r2SCAN meta-GGA gives Mn2Pu5S12 in C2/m a distance between the nearest manganese and sulfur atoms of 2.36 angstrom and a distance between the nearest plutonium and sulfur atoms of 2.69 angstrom.
r2SCAN meta-GGA predicts that Sc3NiAl2C in Fd-3m has a distance between the nearest scandium and carbon atoms of 2.31 angstrom and a distance between the nearest nickel and aluminum atoms of 2.58 angstrom.
r2SCAN meta-GGA gives Mg5Au2Sn2 in Cmce a distance between the nearest magnesium and gold atoms of 2.72 angstrom and a distance between the nearest magnesium and tin atoms of 2.97 angstrom.
r2SCAN+rVV10 gives CsScP2Se2S5 in C2 a distance between the nearest phosphorus and sulfur atoms of 2.02 angstrom, a distance between the nearest phosphorus and selenium atoms of 2.17 angstrom, a distance between the nearest scandium and sulfur atoms of 2.57 angstrom and a distance between the nearest cesium and sulfur atoms of 3.56 angstrom.
r2SCAN+rVV10 predicts that Y4PtTeSe2 in P2/m has a distance between the nearest yttrium and platinum atoms of 2.81 angstrom, a distance between the nearest yttrium and selenium atoms of 2.85 angstrom and a distance between the nearest yttrium and tellurium atoms of 3.02 angstrom.
r2SCAN+rVV10 gives Li3Pa3Se8 in R-3m a distance between the nearest lithium and selenium atoms of 2.60 angstrom and a distance between the nearest protactinium and selenium atoms of 2.80 angstrom.
r2SCAN meta-GGA gives Fe5Co3 in R-3m a distance between the nearest iron and cobalt atoms of 2.45 angstrom and a NN Fe–Fe separation of 2.46 angstrom.
r2SCAN meta-GGA predicts that Y2RuIrGe2 in Pmc21 has a distance between the nearest ruthenium and germanium atoms of 2.51 angstrom, a distance between the nearest iridium and germanium atoms of 2.54 angstrom, a distance between the nearest yttrium and ruthenium atoms of 2.96 angstrom and a distance between the nearest yttrium and iridium atoms of 2.98 angstrom.
r2SCAN meta-GGA gives SrNiPdSn2 in I-4m2 a distance between the nearest nickel and tin atoms of 2.59 angstrom, a distance between the nearest palladium and tin atoms of 2.59 angstrom and a distance between the nearest strontium and nickel atoms of 3.55 angstrom.
r2SCAN meta-GGA gives beta-CaP2O6 a distance between the nearest phosphorus and oxygen atoms of 1.48 angstrom and a distance between the nearest calcium and oxygen atoms of 2.34 angstrom.
r2SCAN meta-GGA predicts that Cs3Ba(PO4)2 in C2/m has a distance between the nearest phosphorus and oxygen atoms of 1.54 angstrom, a distance between the nearest barium and oxygen atoms of 2.63 angstrom and a distance between the nearest cesium and oxygen atoms of 2.94 angstrom.
r2SCAN meta-GGA gives Rb2MgO2 in Ibam a distance between the nearest magnesium and oxygen atoms of 2.00 angstrom and a distance between the nearest rubidium and oxygen atoms of 2.79 angstrom.
r2SCAN meta-GGA predicts that HfAu9 in C2/m has a NN Au–Au separation of 2.86 angstrom and a distance between the nearest hafnium and gold atoms of 2.90 angstrom.
r2SCAN meta-GGA predicts that Y2Pt3GaSi4 in P-4m2 has a distance between the nearest platinum and silicon atoms of 2.37 angstrom, a distance between the nearest gallium and silicon atoms of 2.51 angstrom and a distance between the nearest yttrium and silicon atoms of 3.12 angstrom.
r2SCAN meta-GGA gives Mn4Pt15Zn in P4/mmm a distance between the nearest manganese and platinum atoms of 2.75 angstrom, a NN Pt–Pt separation of 2.75 angstrom and a distance between the nearest platinum and zinc atoms of 2.75 angstrom.
r2SCAN+rVV10 gives Ca6Bi3P in C2/m a distance between the nearest calcium and phosphorus atoms of 2.77 angstrom and a distance between the nearest calcium and bismuth atoms of 3.03 angstrom.
r2SCAN+rVV10 gives Rb2HgBrCl3 in Immm a distance between the nearest mercury and chlorine atoms of 2.62 angstrom, a distance between the nearest mercury and bromine atoms of 2.73 angstrom and a distance between the nearest rubidium and chlorine atoms of 3.19 angstrom.
r2SCAN meta-GGA predicts that KTlSO4 in P21/m has a distance between the nearest sulfur and oxygen atoms of 1.48 angstrom, a distance between the nearest potassium and oxygen atoms of 2.69 angstrom and a distance between the nearest thallium and oxygen atoms of 2.84 angstrom.
r2SCAN meta-GGA gives MgRuGa2 in Cmcm a distance between the nearest ruthenium and gallium atoms of 2.53 angstrom and a distance between the nearest magnesium and ruthenium atoms of 2.72 angstrom.
r2SCAN meta-GGA predicts that Sc2Nb3Si4 in Pnma has a NN Si–Si separation of 2.42 angstrom, a distance between the nearest niobium and silicon atoms of 2.57 angstrom and a distance between the nearest scandium and silicon atoms of 2.73 angstrom.
r2SCAN+U predicts that MnSnVF6 in P-31c has a distance between the nearest vanadium and fluorine atoms of 2.09 angstrom, a distance between the nearest manganese and fluorine atoms of 2.12 angstrom and a distance between the nearest tin and fluorine atoms of 2.41 angstrom.
r2SCAN meta-GGA predicts that NbNiRuGa in I-4m2 has a distance between the nearest niobium and nickel atoms of 2.67 angstrom, a distance between the nearest niobium and ruthenium atoms of 2.67 angstrom and a distance between the nearest nickel and gallium atoms of 2.67 angstrom.
r2SCAN meta-GGA gives La2YbNiPt2Pb3 in Amm2 a distance between the nearest nickel and lead atoms of 2.76 angstrom, a distance between the nearest platinum and lead atoms of 2.97 angstrom, a distance between the nearest ytterbium and platinum atoms of 3.09 angstrom and a distance between the nearest lanthanum and platinum atoms of 3.10 angstrom.
r2SCAN+rVV10 gives MgS in P63/m a distance between the nearest magnesium and sulfur atoms of 2.40 angstrom.